{"compound": "A15 AuTi₃", "system": "cobalt at the titanium position, 1 in 24", "method": "MACE-MPA-0 (machine-learned potential)", "ΔE_sub [eV]": 0.2}
{"compound": "ordered MgSiP₀.₅As₁.₅", "space_group": "C2", "system": "sulfur at the phosphorus position, 1 in 4", "method": "DFT-PBEsol", "ΔE_sub [eV]": 0.2}
{"compound": "Rb2SrSn2Se4", "space_group": "C2/m", "system": "(010) surface, 4.2 Å film", "method": "hybrid DFT (HSE06)", "E_surf [J/m^2]": 0.2}
{"compound": "Hf2CoAu", "space_group": "P21/m", "system": "(010) surface, 8.3 Å film", "method": "rMS-RPBEl", "remark": "doubtful: it includes the strain energy of another functional's geometry", "E_surf [J/m^2]": 2.0}
{"compound": "Mn₂CaI₆", "space_group": "P3̄1m", "system": "tellurium at the iodine position, 1 in 18", "method": "vdW-DF-C09", "remark": "doubtful: it includes the strain energy of another functional's geometry", "ΔE_sub [eV]": 2.0}
{"compound": "Ga₂Ni₂Ba", "space_group": "I4/mmm", "system": "(100) surface plane, 10.4 Å film", "method": "HSEsol", "theoretical band gap [eV]": 0.0}
{"compound": "MoSi₃C₄", "space_group": "Cm", "system": "(010) surface plane, 4.6 Å film", "method": "MS-PBEl", "D(E) averaged from about 0.2 eV below to about 0.2 eV above EF [states/eV per atom]": 0.180}
{"compound": "Te4O9", "space_group": "R-3", "system": "Al substituting for Te (6-fold site), 1 in 8", "method": "r2SCAN+rVV10", "ΔE_sub [eV]": -1.5}
{"compound": "AlGa₄Co", "space_group": "I4/mcm", "system": "tin at the aluminum position, 1 in 4", "method": "DFT (LDA)", "D(E) averaged from about 0.4 eV below to about 0.4 eV above EF [states/eV per atom]": 0.361}
{"compound": "Ti6WIr5", "space_group": "Cmmm", "method": "PET-OMat-S (machine-learned potential)", "B0 [GPa]": 213}
{"compound": "WNbTa₂C₄", "space_group": "P4mm", "method": "HSEsol", "theoretical band gap [eV]": 0.0}
{"compound": "ordered Sr₀.₂₅Ca₀.₇₅ZrO₃", "space_group": "P4̄2m", "method": "TM", "E_form [eV atom⁻¹]": -3.4}
{"compound": "SrGe₃", "space_group": "I4/mmm", "method": "DFT-PBEsol", "D(E) averaged from about 0.4 eV below to about 0.4 eV above EF [states/eV per atom]": 0.405}
{"compound": "CaPb2Te3", "space_group": "P-3m1", "method": "DFT-PBEsol", "cell volume per atom [Å³ per atom]": 33}
{"compound": "InSn5Ge6Si4", "space_group": "P1", "system": "close pair", "method": "DFT (LDA)", "remark": "doubtful: it includes the strain energy of another functional's geometry", "energy change ΔE on forming the pair from isolated defects [eV]": 0.178}
{"compound": "CdK₄Br₆", "space_group": "R3̄c", "system": "neutral vacancy on the potassium sublattice (6-fold site), 44-atom cell", "method": "DFT (r2SCAN)", "average outward relaxation of the first-neighbor shell around the defect [Å]": 0.026, "largest displacement of a host atom [Å]": 0.103}
{"compound": "Sb₂Se₅", "space_group": "C2/m", "method": "SevenNet-l3i5+D3(BJ) (machine-learned potential)", "E_form [eV atom⁻¹]": -0.1}
{"compound": "GaIr₂Mg₂", "space_group": "P4/mbm", "system": "neutral vacancy on the magnesium sublattice, 40-atom cell", "method": "DFT (r2SCAN)", "D(E) averaged from about 0.4 eV below to about 0.4 eV above EF [states/eV per atom]": 0.216}
{"compound": "Au₂Ir₆TaY₇", "space_group": "I4mm", "system": "close pair", "method": "HISS", "remark": "doubtful: it includes the strain energy of another functional's geometry", "energy change ΔE on forming the pair from isolated defects [eV]": -0.740}
{"compound": "GaAl4Se7", "space_group": "Pmn21", "system": "neutral Al-on-Se antisite (site 1 of 4), 24-atom cell", "method": "DFT (r2SCAN)", "average outward relaxation of the first-neighbor shell around the defect [Å]": -0.426, "largest displacement of a host atom [Å]": 0.945}
{"compound": "AlCuPt₂", "space_group": "I4/mmm", "method": "mBEEF", "D(E) averaged from about 0.4 eV below to about 0.4 eV above EF [states/eV per atom]": 0.250}
{"compound": "CuPd₂Mg", "space_group": "P4/mmm", "method": "DFT-PBEsol", "D(E) averaged from about 0.4 eV below to about 0.4 eV above EF [states/eV per atom]": 0.307}
{"compound": "ordered Zr₀.₅Ti₀.₅SSe", "space_group": "P2/m", "method": "HSE06+D3(BJ)", "theoretical band gap [eV]": 0.5}
{"compound": "UV2O6", "space_group": "P-31m", "system": "neutral V vacancy, 27-atom cell", "method": "HISS", "total spin magnetic moment of the cell [Bohr magnetons]": 7, "maximum spin magnetic moment on a single atom [Bohr magnetons]": 1.396}